First-principles data

Crystal & Symmetry & Theory & Result \\
\hline
triclinic C18H24CdN10O6 & P-1 & r2SCAN+rVV10 & stiffness matrix element C24 -1.8 GPa; stiffness matrix element C25 -0.2 GPa; stiffness matrix element C26 3.1 GPa; stiffness matrix element C34 -0.6 GPa; stiffness matrix element C35 2.8 GPa; stiffness matrix element C36 4.5 GPa \\
trigonal Ti3VC2Sb2 & P3m1 & r²SCAN & ε′(633 nm) -3.9; absorptive part ε_2 of the complex permittivity for 633 nm light 18 \\
orthorhombic Y2FeSn6 & Cmmm & r²SCAN & Sn 5p electron count per atom (filled states) 2.7; occupied Sn 5p band center relative to the Fermi level -2.96 eV \\
hexagonal Ni3Rh3Cu & P63/m & r²SCAN & Ni local moment 0.98 μ_B; Rh local moment 1.05 μ_B; Cu local moment 0.16 μ_B \\
tetragonal MgHfIn2 & P4/mmm & r²SCAN & unscreened plasma energy of the conduction electrons 5.10 eV; minimum unscreened plasma energy over polarizations 5.01 eV; energy of the lowest-lying plasmon 12.82 eV; solar absorptance of an opaque sample 43 %; visible transmittance T_vis at a film thickness of 10 nm 18 %; bandwidth of hyperbolic dispersion 0.00 eV \\
rhombohedral bismuth nickelate & R-3 & r2SCAN+U & distance between the nearest nickel and oxygen atoms 2.09 Å; distance between the nearest bismuth and oxygen atoms 2.20 Å \\
hexagonal Nb3C2S & P63/mmc & r²SCAN & average Nb Bader charge 1.67 e; average C Bader charge -1.86 e; average S Bader charge -1.29 e \\
trigonal CsKSiF6 & P312 & HSE06 & calculated E_g^dir 8.43 eV; calculated band gap with SOC 8.43 eV \\